## bare tetragonal W2N(001), of the β-Mo2N type, surface W atom (bonded to 2 N; 0.4 Å below the surface's top heavy atom; one of 8 alike)
RPBE ΔSCF on r2SCAN+rVV10 geometries results
remark: its lab check passed, but had no case like this; the surface is metastable, as it has a lower form
ΔBE(W 4f7/2) vs. the substrate peak: -0.27 eV

## aqueous cleavage of the In-O bond of In(OH)2(H2O)-OSn(OH)3 (a cluster model of an oxide of In, Ga, Zn or Sn, such as IGZO or ITO) by HF2⁻, 3 further explicit waters, etchant at 1 mol/L, a path on which the metal first binds the new group
ωB97M-V/SMD//B3LYP-D4 results
remark: this method missed its lab check; includes the metal's uptake of water; the metal may hold too few waters; forms with a further bridge, which can be much lower, were left out
electronic energy of the reactant complex relative to the isolated reactants: -171.2 kJ mol⁻¹
electronic energy of the first transition state (In-F bond formation) relative to the separated reactants: -136.7 kJ mol⁻¹
electronic energy of the first intermediate (bond intact, new non-water ligand on the metal) relative to the separated reactants: -194.8 kJ mol⁻¹
electronic energy of TS2 (In–F bond formation) relative to separated reactants: -163.2 kJ mol⁻¹
second-intermediate electronic energy (bond not yet cleaved, incoming non-water group coordinated to the metal, zero at infinitely separated reactants): -206.5 kJ mol⁻¹
electronic energy of the indium–oxygen bond cleavage transition state (TS3) referenced to the infinitely separated reactants: -169.3 kJ mol⁻¹